Simulation summary

Ca7H12I2 (P-6) / r2SCAN / hole effective mass mh* in the (001) plane 3.1 m₀ / mh* along c 1.1 m₀
Li6CuCl8 (I4/mmm) / r2SCAN / hole effective mass mh* in the (001) plane 1.8 m₀
Mg2Te3 (C2/c) / r²SCAN+rVV10 / b-axis hole effective mass 0.47 m₀ / valence-band hole effective mass at an angle of 6° to the reciprocal axis a* 0.75 m₀ / hole effective mass at 6° from the c axis 2.5 m₀
CsPbAsCl6 (P312) / r²SCAN+rVV10 / hole effective mass mh* in the (001) plane 14 m₀ / mh* along c 7.2 m₀
C5H4N2O5Pb (P21/c) / r²SCAN+rVV10 / hole effective mass mh* at 2° from [100] 2.7 m₀ / hole effective mass mh* at 2° from the (001) normal 14 m₀ / b-axis hole effective mass 16 m₀
RbK2Br3 (Immm) / r²SCAN+rVV10 / mh* (∥ a) 3.1 m₀ / mh* along c 3.1 m₀ / b-axis hole effective mass 3.1 m₀
K2Zn3RuF12 (R-3m) / r2SCAN / mh* along c 34 m₀
CaCu2S2 (Pnma) / r2SCAN / b-axis hole effective mass 0.35 m₀ / mh* (∥ a) 2.4 m₀ / mh* along c 3.7 m₀